DFT results

Formula  Symmetry  Case  Functional  Remark  Mean electron effective mass [m_e]  experiment
Sn2HfTiO6  Amm2  -  DFT (PBEsol)  -  0.96  -
Ba<sub>2</sub>TiZrO<sub>6</sub> (barium titanium zirconium oxide)  P4/mmm  -  DFT (r2SCAN)  -  0.67  -
β-trisilicon tetranitride  -  -1% biaxial strain parallel to (10-10)  GFN1-xTB (tight binding)  -  1.24  Si3N4 (amorphous): electron mass 0.5 m_e (film, approximate value)
Zr<sub>3</sub>GeO<sub>8</sub>  Cmmm  -  DFT (PBE)  -  0.69  -
Al4As3P  P-43m  -  DFT (PBE)  -  0.31  -
zinc-blende GaAs  F-43m  -1% biaxial strain in the (001) plane  DFT (PBEsol)  -  0.03  unstrained GaAs (cubic, F-43m): electron mass 0.067 m_e (300 K)
Zr<sub>3</sub>SiO<sub>8</sub>  Immm  using the Sn<sub>3</sub>SiO<sub>8</sub> cell parameters  DFT (r2SCAN)  -  1.41  -
MgNaBO<sub>3</sub>  C2/c  uniaxial strain ∥ [100]: +0.5%  GLLB-SC  -  0.52  -
ordered AlP<sub>0.8</sub>Sb<sub>0.2</sub>  Imm2  -  revPBE+D3(BJ)  -  0.34  -
Al2 Ga1 In1 N4  P3m1, no. 156  (0001) in-plane biaxial strain of +2%, no out-of-plane cell relaxation  DFT (PBE)  -  0.17  -
Cs<sub>2</sub>LiBiBr<sub>6</sub> (cesium lithium bismuth bromide)  Fm-3m  uniaxial strain ∥ [111]: +1%  GLLB-SC  doubtful  0.56  -
ScGa<sub>2</sub>AlO<sub>6</sub> (scandium gallium aluminum oxide)  R3  R3 ordering, 54% unlike pairs  revPBE  -  0.38  -